Simulation summary

r2SCAN predicts that In5As4P (I-4) has a formation enthalpy of -0.39 eV/atom.
r2SCAN+U gives LiFeAs2O7 (C2) a formation enthalpy of -1.68 eV/atom.
r2SCAN gives LiLa2S3 (P-3m1) a formation enthalpy of -2.18 eV/atom.
HSE06+D3 gives In2 P2 S5 Se3 (No. 4) a formation enthalpy of -0.41 eV/atom.
r2SCAN predicts that C3 Pt2 Ti4 (No. 164) has a formation enthalpy of -0.91 eV/atom.
r2SCAN+U+rVV10 gives CuCrO4 (Cmcm) a formation enthalpy of -1.32 eV/atom.
r2SCAN+rVV10 predicts that Ge1 Hg2 P4 Si1 (No. 82) has a formation enthalpy of 0.06 eV/atom.
r2SCAN gives Au11 C16 Pt1 Ta3 Ti17 (No. 164) a formation enthalpy of -0.77 eV/atom.
r2SCAN gives Ba1 La1 O8 Y4 (No. 11) a formation enthalpy of -3.56 eV/atom.
r2SCANh predicts that yttrium gallium garnet (Y₃Ga₅O₁₂) has a formation enthalpy of -2.85 eV/atom.
r2SCAN+rVV10 gives RbAg2VS4 (Ama2) a formation enthalpy of -0.79 eV/atom.
PBEsol predicts that Ce3 N1 Ru2 Zn1 (No. 227) has a formation enthalpy of -0.56 eV/atom.
r2SCAN predicts that MoSi2P4 (R3m) has a formation enthalpy of -0.35 eV/atom.
r2SCAN predicts that Ge4 In3 Pt3 (No. 229) has a formation enthalpy of -0.37 eV/atom.
HSE06 gives Cu1 Ga1 O8 W2 (No. 13) a formation enthalpy of -1.84 eV/atom.
r2SCAN+rVV10 gives Hg1 Mo1 Te2 (No. 187) a formation enthalpy of -0.20 eV/atom.
r2SCAN gives Ti2Co2GeTe (Pmc21) a formation enthalpy of -0.41 eV/atom.
HSE06+D3 gives Bi2 O7 Se2 (No. 2) a formation enthalpy of -1.00 eV/atom.
r2SCAN gives Ge3 Sc1 (No. 63) a formation enthalpy of -0.38 eV/atom.
r2SCAN+rVV10 gives Ge19 Si4 Sn3 (No. 146) a formation enthalpy of 0.03 eV/atom.
r2SCAN+rVV10 gives Br2 I1 Zr1 (No. 59) a formation enthalpy of -1.42 eV/atom.
r2SCAN+rVV10 predicts that Ag1 As1 K1 Li1 S4 (No. 82) has a formation enthalpy of -0.74 eV/atom.
r2SCAN predicts that Pd2Al2Ge (P-3m1) has a formation enthalpy of -0.57 eV/atom.
r2SCAN predicts that B1 C1 Na1 (No. 187) has a formation enthalpy of -0.11 eV/atom.